{"compound": "Si(100)-(2×1), with one H on each dimer atom", "system": "etch step (*Si)2(*SiH)SiF + HF(g) + H2O(g) → (*Si)2SiF2 + *SiH2 + H2O(g) (HF breaking the Si-Si dimer bond, with H2O as the proton's relay; doped with P; P in place of a subsurface Si, two bonds from the site), 1.18 nm² cell", "method": "HSE06-D3(BJ)//r2SCAN+rVV10", "remark": "not checked against measurements; a state is metallic, and so sensitive to the k-mesh; its electronic state is in doubt", "energy of co-adsorption of both molecules prior to reaction (exothermic negative) [eV]": -0.75}
{"compound": "amorphous SiO2 with 4.1 OH per nm²", "system": "etch step (*O)2SiF2 + HF(g) + HF(g) → (*O)SiF3 + *OH + HF(g) (HF breaking the Si-O back bond, with a second HF as the proton's relay; once the site has reacted with 1 HF), at a site where one Si atom starts bonded to F at 1.57, F at 1.57, O at 1.61, O at 1.61 Å, 1.45 nm² cell", "method": "ωB97M-V//r2SCAN+rVV10 with a CCSD(T) cluster correction", "remark": "not checked against measurements; one patch of a glass that a learned potential made; one site of one small amorphous model; the surface is metastable, as it has a lower form", "E_ads of both molecules together before reaction (negative if bound) [eV]": -1.08, "energy of reaction between the separated reactants and the separated products [eV]": -0.51, "reaction energy from the separated reactants to the adsorbed products, before desorption [eV]": -0.82, "product desorption energy [eV]": 0.31}
{"compound": "β-Si3N4(0001) surface with 6.0 NH2 groups and 6.0 NH groups per nm²", "system": "etch step (*N)2(*NH)SnF + HF(g) + H2O(g) → (*N)2SnF2···*NH2 + H2O(g) (HF adding across the Sn-N back bond (to *NH), with H2O as the proton's relay; Sn in place of the reacting Si atom), 1.50 nm² cell", "method": "HSE06-D3(BJ)//r2SCAN+rVV10", "remark": "not checked against measurements", "energy of co-adsorption of both molecules prior to reaction (exothermic negative) [eV]": -1.28, "net energy change from isolated reactants to isolated products [eV]": -1.06, "reaction energy from separated reactants to adsorbed products [eV]": -1.53, "desorption energy of the gas-phase product [eV]": 0.46}